1. clean TiN(100) surface, reaction CCTBA → Co2(CO)5(C6H10)* + CO* (CCTBA = dicobalt hexacarbonyl tert-butylacetylene) at a full inhibitor layer of butanethiol (bound by BuSH → C4H9S* + ½ H2; 5.6 per nm²), less one molecule per cell,, slab cell with a surface area of 1.78 nm²: r²SCAN+rVV10 (remark: not checked against measurements; from a constrained structure, not a true saddle; its electronic state is in doubt; the reference layer relaxed to a lower form) energy barrier with respect to the adsorbed state 4.88 eV